{"formula": "V_O + N near the interface of amorphous HfO2 on single-layer WS2", "case": "1.1 Å into the amorphous HfO2 from interface 1", "xc": "HSE06+D3(BJ)", "remark": "one site in one model; a metastable level; the defect moves or rebonds away from this site; this method missed its lab check", "Fermi level at the +3/+2 charge-state crossover, relative to the monolayer WS2 VBM [eV]": 0.44, "Fermi level at the +2/+1 charge-state crossover, relative to the monolayer WS2 VBM [eV]": 0.15}